## Hg2OS [No. 8]
HISS results
calculated band gap Eg: 0.21 eV